Calculated properties

clean Ti(0001) surface, surface Ti atom (bonded to H and 9 Ti, and to 2 O of the adsorbate; 0.1 Å below the adsorbate-free surface's top heavy atom) beside reacted HCOOH (split into CHO2 (on Ti) and H (on Ti)), surface concentration Γ = 0.84 nm⁻² | r2SCAN+rVV10 (remark: other products may be lower) | bond length Ti-H 2.01 Å | shortest bond length Ti-Ti 2.71 Å | longest bond length Ti-Ti 3.09 Å | shortest bond length Ti-O (to the adsorbate) 2.09 Å | longest bond length Ti-O (to the adsorbate) 2.15 Å
bixbyite In$_2$O$_3$, F$_\text{i}$–Mg$_\text{In}$, charge -1, spin 1/2, on the In site with 6 O at a mean 2.18 Å, about C1 symmetry, nucleus: Mg with 6 O at 2.01 to 2.20 Å, part of the defect, 2.01 Å from the atom with the most spin | hybrid DFT (HSE06) (remark: a lower, rearranged state exists; the isotropic part lacks core polarization) | principal ²⁵Mg hyperfine value (smallest in size) 2.59 MHz | principal ²⁵Mg hyperfine value (middle in size) 3.66 MHz | principal ²⁵Mg hyperfine value (largest in size) 3.71 MHz
W substituting for Sc at the Al$_3$Sc(111)/N-terminated WC-type TaN(0001) coincidence interface, A = 0.87 nm² per solute, coincidence lattice of 1:4 surface meshes, azimuthal rotation 0°, TaN strained by -1.6% and -1.6% | DFT-PBEsol (remark: not checked against measurements; an idealized interface, with no sites tried inside the TaN) | segregation energy from a substitutional site in bulk Al3Sc (negative if bound) (most stable site) -0.42 eV
amorphous Ga-Zn-O with Ga:Zn = 5:1, O atom (neighbours Ga at 1.85 Å (which has 5 O), Ga at 1.90 Å (3 O), Zn at 1.97 Å (5 O); 3.24 Å from the defect) at an O vacancy (charge 0; the missing O was bonded to 3 Ga; nearest metals Ga at 1.5 Å, Ga at 1.7 Å, Ga at 2.9 Å, Ga at 3.0 Å and Zn at 3.5 Å) | LAK ΔSCF on r2SCAN geometries (remark: not checked against measurements; a learned potential made the glass) | core-level O 1s binding-energy shift (relative to its element's mean in the defect-free film) -0.66 eV
reaction Mo((CH3)3CN)2Cl2* → Mo((CH3)3CN)2Cl* + Cl* on Mo(110) precovered with 2.3 (CH3)3CN per nm², slab cell with a surface area of 1.75 nm² | r2SCAN+rVV10//rev-vdW-DF2 (remark: the same calculation in rev-vdW-DF2 missed its lab check on clean surfaces' barriers; the saddle has no imaginary mode on a rigid slab; the clean surface's value is doubtful) | energy of the transition state less that on the clean surface, both relative to the gas 2.15 eV
the reaction (CH3)2NNH2* → N(CH3)2* + NH2* on Rh(111) precovered with 7.9 NH per nm², 1.01 nm² cell | rev-vdW-DF2 (remark: this method missed its lab check on clean surfaces' barriers; the layer rearranges into a higher form than its reference, and a lower one may exist) | activation barrier from the adsorbed reactant 1.30 eV | energy of the transition state relative to the gas-phase reactant 0.65 eV
H_i in a-In-Si-O (In:Si = 14:1) | HSE06 (relaxed in HSE06) + transition-state theory with r2SCAN prefactors (remark: a learned potential made the glass; the activation energy is too high, to judge by measurements on In-Ga-Zn oxides) | standard deviation over samples of the activation energy of the defect's diffusivity (charge +1, 100 to 400 °C) 0.12 eV
transition state of the gas-phase abstraction Ru(Me-amd)2(CO)2 + CH3 → Ru(CH3NC(CH3)NCH2)(Me-amd)(CO)2 + CH4, doublet path; Me-amd: N,N'-dimethylacetamidinate | ωB97X-D3(BJ) | magnitude of the imaginary frequency 1443 cm-1 | total Hirshfeld charge on the first reactant's atoms 0.04 e | net spin population on the first reactant's atoms 0.43
amorphous oxide with a metal composition of In:Ga:Zn = 2:1:2, In atom (neighbours O at 2.02, 2.11, 2.14 and 2.23 Å; nearest metal Ga at 2.95 Å; 2.4 Å from the defect) at an O vacancy (charge +2; the missing O was bonded to 2 In and 1 Ga; nearest metals Ga at 2.0 Å, In at 2.4 Å, In at 2.4 Å, Zn at 3.1 Å and Ga at 3.3 Å) | HSE06 on r2SCAN geometries (remark: such values missed their lab check, which had only other elements; a learned potential made the glass) | quadrupole coupling C_Q of ¹¹⁵In -327 MHz | field-gradient asymmetry η 0.46
elementary step *SiBr$_2$ → *SiBr + *Br on tetragonal-phase MoSi$_2$(110) with mixed Mo/Si termination | optB88-vdW//rev-vdW-DF2 (remark: the same calculation in rev-vdW-DF2 missed its lab check) | activation barrier from the adsorbed reactant 0.41 eV | energy of the transition state relative to the gas-phase reactant -2.59 eV
[Rh(NH$_3$)(OH)(H$_2$O)$_4$]²⁺(aq), octahedrally coordinated, singlet spin state | ωB97M-V/SMD//B3LYP-D4 with no outer waters | HOMO energy -10.009 eV | LUMO energy (may be a diffuse state) 0.064 eV | continuum solvation energy -958.6 kJ/mol | dipole moment (about the center of mass) 7.33 D
gaseous AlCl3(NMe3), name: trichloro(trimethylamine)aluminium | binary-encounter-Bethe (BEB) theory on G0W0 levels//ωB97X-D3(BJ) (remark: not checked against measurements) | electron-impact ionization rate coefficient (Maxwellian electrons, kT = 2 eV) 4.1e-16 m³/s | electron-impact ionization rate coefficient (Maxwellian electrons, kT = 3 eV) 4e-15 m³/s | electron-impact ionization rate coefficient (Maxwellian electrons, kT = 5 eV) 2.9e-14 m³/s | electron-impact ionization rate coefficient (Maxwellian electrons, kT = 10 eV) 1.6e-13 m³/s
AlN(0001) surface with 3/4 of the topmost Al atoms terminated by NH$_2$ and the remaining 1/4 by NH$_3$, Al atom (bonded to 3 C, and to N of the surface) of intact adsorbed AlEt3, surface concentration Γ = 1.00 nm⁻² | r2SCAN on r2SCAN+rVV10 geometries (remark: the slab has an unscreened polarization field) | Bader charge of Al (ground state) 2.28 e | Bader charge of Al (with the core hole, counting its charge) 2.26 e | adsorbate's gain of Bader electrons with the core hole (which overstates the charge transfer) 0.22
cubic InP (F$\bar{4}$3m), P$_\text{In}$–P$_\text{In}$, spin-1/2 center with charge -1 and roughly C1 symmetry | hybrid DFT (HSE06) (remark: this charge is never the stable one) | net spin on all the In atoms 0.22 electrons | net spin on all the P atoms 0.78 electrons
Aurivillius-phase SrBi2Ta2O9 (Cmc21), Ba on Bi's site, in the growth that favours it most, with chemical potentials relative to the elements of -5.52 eV for Ba and -1.56 eV for Bi | r2SCAN with HSE06 band edges (remark: not converged with the cell's size; not checked against measurements) | formation energy with Fermi level at valence band top (charge +3) -1.49 eV | formation energy with Fermi level at valence band top (charge +1) 0.37 eV | formation energy with Fermi level at valence band top (charge -1) 2.22 eV
baddeleyite (ZrO$_2$), N$_\text{O}$–N$_\text{O}$, charge -1, spin 1/2, on the O site with 4 Zr at a mean 2.21 Å and the O site with 4 Zr at a mean 2.21 Å, about Ci symmetry, nucleus: N with 4 Zr at 2.12 to 2.27 Å, part of the defect and with the most spin, mean of 2 alike | DD-PBE0 on HSE06 geometries (remark: this charge is never the stable one) | isotropic ¹⁴N hyperfine coupling a 15.5 MHz | axial ¹⁴N hyperfine coupling b (A∥ = a + 2b) 20.2 MHz | quadrupole coupling eQVzz/h of ¹⁴N 3.64 MHz | net spin on the atom (in its Voronoi cell) 0.424 electrons